{"compound": "gaseous W(CO)5(PMe3)⁻", "system": "doublet, anion of: pentacarbonyl(trimethylphosphine)tungsten", "method": "ωB97X-D3(BJ)", "remark": "more diffuse functions might bind the anion more", "largest C–W–P bond angle [deg]": 179}